First-principles data

compound, case, method, remark, result
H-terminated Si0.5Ge0.5(100)-(2×1) (one H per dimer atom), "reaction Ge-H* + MoO2Cl2 → Ge-(MoO2Cl2·H)*, 1.22 nm² cell, gas at 10 Pa", transition-state theory on rev-vdW-DF2//r2SCAN+rVV10, this method missed its lab check on sticking probabilities; one random arrangement of the alloy; with estimated vibrations, log10 of the rate constant of the reaction from the adsorbed state in s⁻¹ (250 °C) 4.0
"β-Si3N4(0001) (surface groups per nm²: 6.0 Si-H, 6.0 NH)", "reaction N-H* + Ru(tmm)(CO)3 → N-Ru(CO)3(tmm·H)* (Ru(tmm)(CO)3 = tricarbonyl(trimethylenemethane)ruthenium), 1.50 nm² cell, gas at 10 Pa", transition-state theory on HSE06-D3(BJ)//r2SCAN+rVV10, r2SCAN+rVV10 missed its lab check on sticking probabilities; with estimated vibrations, log10 of the rate constant of the reaction from the adsorbed state in s⁻¹ (250 °C) -15.8
bare Cu(111), "reaction Ru(tmm)(CO)3 → Ru(CO)3* + tmm* (Ru(tmm)(CO)3 = tricarbonyl(trimethylenemethane)ruthenium) at a full inhibitor layer of p-toluidine (bound by toluidine → C7H8N* + ½ H2; 4.0 per nm²), less one molecule per cell,, 1.48 nm² cell, gas at 10 Pa", transition-state theory on optB88-vdW//r2SCAN+rVV10, "not checked against measurements; from a constrained structure, not a true saddle; the inhibitors move aside, over an unknown barrier; the top may be a constrained point on the way into the layer; with estimated vibrations", log10 of the rate constant of the reaction from the adsorbed state in s⁻¹ (250 °C) 3.5
bare Ru(0001) surface, "reaction HfCp(NMe2)3 → Hf(C5H5)(NMe2)2* + NMe2* (HfCp(NMe2)3 = (cyclopentadienyl)tris(dimethylamido)hafnium) at a full inhibitor layer of 1-octanethiol (bound by OctSH → C8H17S* + ½ H2; 5.7 per nm²), less one molecule per cell,, 1.57 nm² cell, gas at 10 Pa", transition-state theory on rev-vdW-DF2//r2SCAN+rVV10, "not checked against measurements; from a constrained structure, not a true saddle; the inhibitors move aside, over an unknown barrier; the reference layer relaxed to a lower form; with estimated vibrations", log10 of the rate constant of the reaction from the adsorbed state in s⁻¹ (250 °C) -48.5
pristine W-terminated WC(0001) surface, "reaction [C4H12NSi]* + Hf(NMe2)4 → NMe2* + [C4H12NSi]Hf(NMe2)3* (Hf(NMe2)4 = tetrakis(dimethylamido)hafnium) at a full inhibitor layer of (dimethylamino)trimethylsilane (bound by SiMe3(NMe2) → SiC4H12N* + CH3*; 1.1 per nm²), 0.88 nm² cell, gas at 10 Pa", transition-state theory on optB88-vdW//r2SCAN+rVV10, "not checked against measurements; from a constrained structure, not a true saddle; with estimated vibrations", log10 of the rate constant of the reaction from the adsorbed state in s⁻¹ (250 °C) -25.2
a-SiO2 with a surface OH coverage of 4.1 per nm², "reaction O-H* + Hf(NMe2)4 → O-Hf(NMe2)3* + HNMe2 (Hf(NMe2)4 = tetrakis(dimethylamido)hafnium) at a full inhibitor layer of octylphosphonic acid (bound by OctPO3H2 + OH* → PC8H18O3* + H2O; 4.1 per nm²), less one molecule per cell,, 1.45 nm² cell, gas at 10 Pa", transition-state theory on HSE06-D3(BJ)//r2SCAN+rVV10, not checked against measurements; an unconfirmed saddle; one patch of a glass that a learned potential made; the reference layer relaxed to a lower form; the slab has a lower form; with estimated vibrations, log10 of the rate constant of the reaction from the adsorbed state in s⁻¹ (250 °C) -1.6
bare W(110), "reaction [C8H17S]* + MoCl5 → Cl* + [C8H17S]MoCl4* at a full inhibitor layer of 1-octanethiol (bound by OctSH → C8H17S* + ½ H2; 6.1 per nm²), less one molecule per cell,, 1.48 nm² cell, gas at 10 Pa", transition-state theory on optB88-vdW//r2SCAN+rVV10, "not checked against measurements; from a constrained structure, not a true saddle; the adsorbed precursor is ionized, so this holds only at about one per cell; the top may be a constrained point on the way into the layer; with estimated vibrations", log10 of the rate constant of the reaction from the adsorbed state in s⁻¹ (400 °C) 5.9
amorphous HfO2 with 6.7 F per nm², "reaction [C4H9S]* + Ru(tmm)(CO)3 → [C4H9S]Ru(tmm)(CO)2* + CO (Ru(tmm)(CO)3 = tricarbonyl(trimethylenemethane)ruthenium) at a full inhibitor layer of butanethiol (bound by BuSH + F* → C4H9S* + HF; 4.2 per nm²), less one molecule per cell,, 1.19 nm² cell, gas at 10 Pa", transition-state theory on optB88-vdW//r2SCAN+rVV10, not checked against measurements; an unconfirmed saddle; one patch of a glass that a learned potential made; the slab has a lower form; with estimated vibrations, log10 of the rate constant of the reaction from the adsorbed state in s⁻¹ (250 °C) -5.3
pristine TiN(100), "reaction [C6H5O3P]H* + MoCl5 → [C6H5O3P]MoCl4* + HCl at a full inhibitor layer of phenylphosphonic acid (bound by PhPO3H2 → PC6H6O3* + ½ H2; 4.5 per nm²), 1.78 nm² cell, gas at 10 Pa", transition-state theory on rev-vdW-DF2//r2SCAN+rVV10, "not checked against measurements; each molecule is taken to wait as the bound ion; from a constrained structure, not a true saddle; the adsorbed precursor is ionized, so this holds only at about one per cell; with estimated vibrations", log10 of the rate constant of the reaction from the adsorbed state in s⁻¹ (400 °C) -15.8
"clean c-TaN(100), distorted", "reaction HfCpCl3 → C5H4Cl3Hf* + H* (by C-H scission, with the H going to the surface's N; HfCpCl3 = trichloro(cyclopentadienyl)hafnium), 1.54 nm² cell, gas at 10 Pa", transition-state theory on optB88-vdW//r2SCAN+rVV10, r2SCAN+rVV10 missed its lab check on sticking probabilities; a structure isn't fully relaxed; its electronic state is in doubt; the ideal slab's distortion is peculiar to this cell; with estimated vibrations, log10 of the rate constant of the reaction from the adsorbed state in s⁻¹ (250 °C) 0.1
"amorphous Si2N2O substrate exposing 1.7 NH2, 3.4 OH and 3.4 NH sites per square nanometer", "reaction N-H* + Ru(PhEt)(Et-chd) → N-Ru(PhEt)(Et-chd·H)* (Ru(PhEt)(Et-chd) = (1-ethyl-1,4-cyclohexadiene)(ethylbenzene)ruthenium), 1.18 nm² cell, gas at 10 Pa", transition-state theory on ωB97M-V//r2SCAN+rVV10, r2SCAN+rVV10 missed its lab check on sticking probabilities; a lower path may exist; its edge-sharing tetrahedra may be unusually reactive; one patch of a glass that a learned potential made; the slab has a lower form; with estimated vibrations, log10 of the rate constant of the reaction from the adsorbed state in s⁻¹ (250 °C) -5.3
amorphous MoO3 with 4.1 OH per nm² (a model of molybdenum's native oxide), "reaction O-H* + Ru(EtCp)(NC4H4) → O-Ru(NC4H4)* + EtCpH (Ru(EtCp)(NC4H4) = (ethylcyclopentadienyl)(pyrrolyl)ruthenium), 1.46 nm² cell, gas at 10 Pa", transition-state theory on r2SCAN+rVV10, this method missed its lab check on sticking probabilities; one patch of a glass that a learned potential made, log10 of the rate constant of the reaction from the adsorbed state in s⁻¹ (250 °C) -1.7
"Cu2O(100) with 5.6 bridging OH per nm² (a model of copper's native oxide), carrying the product of Mo(cht)(CO)3 → Mo(cht)(CO)2* + CO", "reaction Mo(cht)(CO)2* + H2 → Mo(cht)(CO)(H2)* + CO, 1.43 nm² cell, gas at 10 Pa", transition-state theory on rev-vdW-DF2//r2SCAN+rVV10, not checked against measurements; an unconfirmed saddle; the adsorbed and transition states count from slightly different forms of the surface; with estimated vibrations, log10 of the rate constant of the reaction from the adsorbed state in s⁻¹ (250 °C) -1.0
"native oxide of tungsten, modeled as amorphous WO3 with 4.1 OH per nm²", "reaction Mo(MeCp)(CO)2(NO) → Mo(CO)2(NO)* + MeCp* (Mo(MeCp)(CO)2(NO) = dicarbonyl(methylcyclopentadienyl)(nitrosyl)molybdenum), 1.46 nm² cell, gas at 10 Pa", transition-state theory on rev-vdW-DF2//r2SCAN+rVV10, "this method missed its lab check on sticking probabilities; from a constrained structure, not a true saddle; one patch of a glass that a learned potential made; with estimated vibrations", log10 of the rate constant of the reaction from the adsorbed state in s⁻¹ (250 °C) -1.0
Co(0001) surface with a full monolayer of hydrogen adsorbed at fcc sites, "reaction Ru(EtCp)2 → Ru(EtCp)* + EtCp* (Ru(EtCp)2 = bis(ethylcyclopentadienyl)ruthenium), 0.84 nm² cell, gas at 10 Pa", transition-state theory on rev-vdW-DF2//r2SCAN+rVV10, this method missed its lab check on sticking probabilities; a higher saddle may lie on the way; an unconfirmed saddle; another reaction may be faster; crowded by its periodic images; with estimated vibrations, log10 of the rate constant of the reaction from the adsorbed state in s⁻¹ (250 °C) -9.1
wurtzite-type CoO(0001) surface with a bridging OH coverage of 5.7 nm⁻² (model of the native oxide of Co), "reaction C3H9Si* + H2O → C3H10OSi + H* at a full inhibitor layer of (dimethylamino)trimethylsilane (bound by SiMe3(NMe2) + H* → SiC3H9* + C2H7N; 2.8 per nm²), 1.40 nm² cell, gas at 10 Pa", transition-state theory on rev-vdW-DF2//r2SCAN+rVV10, r2SCAN+rVV10 missed its lab check on layers' densities and losses; a higher saddle may lie on the way; a lower path may exist; includes a rearrangement of the surface; the saddle covers only part of the step; this method nearly closes the oxide's gap; with estimated vibrations, log10 of the rate constant of the reaction from the adsorbed state in s⁻¹ (250 °C) 0.9
dimerized Si(100)-(2×1) surface saturated with one H atom per dimer atom, "reaction Si-H* + Hf(MeCp)2Me(OMe) → Si-OMe* + HfH(MeCp)2Me (Hf(MeCp)2Me(OMe) = methoxo(methyl)bis(methylcyclopentadienyl)hafnium), 1.18 nm² cell, gas at 10 Pa", transition-state theory on ωB97M-V//r2SCAN+rVV10, "r2SCAN+rVV10 missed its lab check on sticking probabilities; a higher saddle may lie on the way; an unconfirmed saddle; from a constrained structure, not a true saddle", log10 of the rate constant of the reaction from the adsorbed state in s⁻¹ (250 °C) -2.4
a-Ta2O5 with a surface OH coverage of 4.7 per nm², "reaction MoCp2H2 → MoH(C5H5)2* + H* (MoCp2H2 = bis(cyclopentadienyl)dihydridomolybdenum), 1.27 nm² cell, gas at 10 Pa", transition-state theory on HSE06-D3(BJ)//r2SCAN+rVV10, r2SCAN+rVV10 missed its lab check on sticking probabilities; one patch of a glass that a learned potential made; the slab has a lower form; with estimated vibrations, log10 of the rate constant of the reaction from the adsorbed state in s⁻¹ (250 °C) -4.9
bare C54 TiSi2(001) surface, "reaction Ru(PhEt)(Et-chd) → Ru(PhEt)* + Et-chd* (with further changes of bonds; Ru(PhEt)(Et-chd) = (1-ethyl-1,4-cyclohexadiene)(ethylbenzene)ruthenium), 1.57 nm² cell, gas at 10 Pa", transition-state theory on optB88-vdW//r2SCAN+rVV10, r2SCAN+rVV10 missed its lab check on sticking probabilities; a higher saddle may lie on the way; crowded by its periodic images; other bonds change too; the adsorbed molecule has a nearly broken bond; the saddle may be that of another motion; the slab has a lower form, log10 of the rate constant of the reaction from the adsorbed state in s⁻¹ (250 °C) 6.4
bare Mo(110) surface, "reaction [C6H17N2Si]* + Mo(MeCp)(CO)2(NO) → [C6H17N2Si]Mo(MeCp)(CO)(NO)* + CO (Mo(MeCp)(CO)2(NO) = dicarbonyl(methylcyclopentadienyl)(nitrosyl)molybdenum) at a full inhibitor layer of bis(dimethylamino)dimethylsilane (bound by SiMe2(NMe2)2 → SiC6H17N2* + ½ H2; 2.0 per nm²), 1.54 nm² cell, gas at 10 Pa", transition-state theory on rev-vdW-DF2//r2SCAN+rVV10, not checked against measurements; an unconfirmed saddle; with estimated vibrations, log10 of the rate constant of the reaction from the adsorbed state in s⁻¹ (250 °C) -11.5
dimerized Ge(100)-(2×1) surface saturated with one H atom per dimer atom, "reaction Ru(EtCp)2 → Ru(EtCp)* + EtCp* (with further changes of bonds; Ru(EtCp)2 = bis(ethylcyclopentadienyl)ruthenium), 1.28 nm² cell, gas at 10 Pa", transition-state theory on optB88-vdW//r2SCAN+rVV10, r2SCAN+rVV10 missed its lab check on sticking probabilities; a lower path may exist; other bonds change too; with estimated vibrations, log10 of the rate constant of the reaction from the adsorbed state in s⁻¹ (250 °C) -14.6
"hydroxylated wurtzite ZnO(0001), with 5.6 bridging OH per nm²", "reaction O-[C3H9Si]* + Ru(EtCp)2 → O-Ru(EtCp)* + [C3H9Si]EtCp (Ru(EtCp)2 = bis(ethylcyclopentadienyl)ruthenium) at a full inhibitor layer of (dimethylamino)trimethylsilane (bound by SiMe3(NMe2) + H* → SiC3H9* + C2H7N; 2.8 per nm²), less one molecule per cell,, 1.44 nm² cell, gas at 10 Pa", transition-state theory on rev-vdW-DF2//r2SCAN+rVV10, "not checked against measurements; from a constrained structure, not a true saddle; the polar slab has an unscreened field; with estimated vibrations", log10 of the rate constant of the reaction from the adsorbed state in s⁻¹ (250 °C) -33.4